LDA predicts that SiGe3 (P-4m2) has a cell volume per atom of 21.2 Å³/atom.